Computed values

Crystal  Space group  System  Method  Remark  Result
K₂CdGeTe₄  I4̄  -  r2SCAN+SOC  -  calculated band gap 1.3 eV
CuSbTe  Pmn2₁  -  r²SCAN  -  electron-phonon coupling constant λ 0.460; electrons' mean free path at 300 K 6.842 nm
ordered Ga₀.₅Al₀.₅Sb  I4̄2d  -  GGA-PBEsol  doubtful  mean electron mass 0.05 m_e
HfS₂  Pbca  -  r²SCAN  -  lowest optical phonon at the zone centre (negative if imaginary) 55.60 cm⁻¹
LaPd₂Al  Pmmn  with the lattice vectors of SrPd₂Al  N12  doubtful  density of states within about 0.2 eV of the Fermi level 0.730 states/eV per atom
Ba₂Cu₂HfSe₃S₂  C2/m  -  r²SCAN  -  mean distance from S to its nearest neighbour 2.323 Å; mean distance from Se to its nearest neighbour 2.445 Å
AgInGeTe₂S₂  C2  -  PBEsol+D3  -  mean electron mass 0.36 m_e
HfNi2Si2  I4/mmm  at 20 GPa  r2SCAN-L  -  density of states within about 0.2 eV of the Fermi level 0.517 states/eV per atom
Li₂CaMgBr₄Cl₂  P1  under uniaxial strain of -1% in the [010] direction  r²SCAN  -  static permittivity 9
Y₂AsBi  P4/nmm  -  GGA-PBEsol  without LO-TO splitting  top optical phonon 260 cm-1
LiCa₄Ga₃N₆  Im3̄m  -  GGA-PBEsol  -  lowest optical phonon at the zone centre (negative if imaginary) -140.4 cm⁻¹
ordered Rb₀.₆Li₀.₄I  Immm  -  HSE  -  calculated band gap 4.5 eV
Ca2HgNSb  P4/mmm  -  rVV10  -  calculated band gap 0.0 eV
TiIr₄Pt  F4̄3m  -  GGA-PBEsol  -  density of states within about 0.2 eV of the Fermi level 1.267 states/eV per atom; shear modulus (Hill average) 105.4 GPa; Young's modulus (Hill average) 281.6 GPa; elastic constant C11 400.1 GPa; elastic constant C12 229.2 GPa; elastic constant C44 121.3 GPa
Au₂AgZn  C2/m  -  GGA-PBEsol  -  energy of formation -0.1 eV/atom
TiNbZn2  P4/mmm  +2% uniaxial strain along [100]  HSE12  without LO-TO splitting  top optical phonon 292 cm-1
VRu₂Zn  P4/mmm  12 GPa  WC  -  density of states within about 0.2 eV of the Fermi level 0.651 states/eV per atom; mean Fermi velocity 3.623 10⁵ m/s
WNbGeSi₃  P4/mmm  -  PET-OMAD-S (machine-learned potential)  -  volume 14 Å³/atom
ordered Ti₀.₅Hf₀.₅Ga₃  P4/mmm  -  GGA-PBEsol  -  volume 16 Å³/atom
Na₂MnSnS₄  I4̄  biaxially strained by +3% in the (001) plane  PBE0  -  net moment 0.0 μB/atom
Sc₉Hf₂Zr  Immm  -  HSE  -  volume 24 Å³/atom
MnHfBr₆  R3̄  -  PBEsol+SOC  -  net moment 0.6 μB/atom
Al₄CSO₃  Cmc2₁  -  HSE  -  volume 13 Å³/atom
Be3HgTe4  P-43m  -  GGA-PBEsol  -  energy of formation -0.2 eV/atom
Sc₂GeTe  R3m  -  revTPSS  -  density of states within about 0.2 eV of the Fermi level 0.296 states/eV per atom; mean Fermi velocity 4.040 10⁵ m/s
Sr₂AuAs  Fm3̄m  -  HSE  -  energy of formation -1.0 eV/atom
ordered GaP₀.₅Sb₀.₅  R3m  -  r²SCAN  -  lattice constant a 4.101 Å; lattice constant c 40.22 Å; density 4.968 g/cm³; mean distance to the nearest neighbour 2.453 Å
TaOs₂In  Fm3̄m  -  HSE12s  doubtful  calculated band gap 0.3 eV
PbSnSeTe  P21/m  -  HSE  -  volume 31 Å³/atom
SnSb₂S₂Te₂  R3m  -  r2SCAN-L  doubtful: it includes the strain energy of another functional's geometry  energy of formation -0.2 eV/atom
Nb₃W₂Al  P4/mmm  -  HSE  -  volume 17 Å³/atom
LiGaTe₂  P4̄m2  -  MGGAC  doubtful  mean electron mass 0.23 m_e